Calculated properties

We ran r²SCAN+rVV10 on orthorhombic V2Mg3O8 (Cmce) and found that its lowest optical vibration at Γ is 144 cm⁻¹ and its highest vibration at Γ, with the longitudinal shift is 962 cm⁻¹.